| Crystal | Case | Theory | Remark | Length of the new Sn-O bond in the product [Å] |
|---|---|---|---|---|
| amorphous InGaZnO4 with 6.9 OH per nm² | reaction O-H* + Sn(tBu)(NMe2)3 → O-Sn(tBu)(NMe2)2* + HNMe2 (first ligand exchange), 1.16 nm² cell | r²SCAN+rVV10 | one patch of a glass that a learned potential made | 1.95 |